{"formula": "noncentrosymmetric orthorhombic Pca2₁ polymorph of ZrO2", "case": "coherent (nucleation-free) switching via the tetragonal phase, (001) film, -1% biaxial strain", "xc": "r2SCAN+rVV10", "mean anion–cation relative displacement [Å]": 0.594, "effective anion charge averaged over the switching path [e]": -2.01}
{"formula": "Si–N bond cleavage in Si(NH2)F2-NH2 (silicon nitride cluster model) via acid hydrolysis with aqueous H3O⁺", "case": "microsolvated by 3 extra waters, 1 mol/L etchant, associative route", "xc": "r2SCAN-D4/SMD//B3LYP-D4", "remark": "this method missed its lab check; no saddle was found, so a constrained structure stands in for it; in ωB97M-V/SMD it lies below a neighboring minimum, so is no barrier from that side", "Gibbs free energy change at 25 °C from the separated reactants to transition state 1 (Si-O bond-forming step) [kJ/mol]": 25.4}
{"formula": "silicon-rich hydrogenated amorphous silicon nitride (SiN:H) with 13% H (modelled as Si52N56H16)", "case": "reaction Si-N + H2O → Si-OH + H-N of one molecule with one Si-N bond, at one 1.75 Å bond picked as typical, with the attacked Si bonded to 1 H and 3 N, and the leaving N to 3 Si at angles of 108° and 125° to the bond", "xc": "PBE0-D3(BJ) on r2SCAN+rVV10 geometries", "remark": "barely checked against measurements; the glass is a bond-switching model; probably about 0.2 eV too low, to judge by coupled cluster on molecules; the attacked bond doesn't fully break", "transition state energy ETS (referenced to the free gas and pristine glass) [eV]": 1.32}
{"formula": "isolated slab with 4 metal-atom layers built from bulk ferroelectric Pca21 HfO2 in the (010) orientation", "case": "c as the polar axis, uptake of 2 H2O per surface in a 26 Å² cell", "xc": "one-shot HSE06 on r2SCAN+rVV10 orbitals and geometries", "remark": "not checked against measurements; sensitive to the arrangement of H", "ionisation potential shift relative to the clean slab (measured from the bulk valence band maximum, averaged over the two faces) [eV]": -0.59}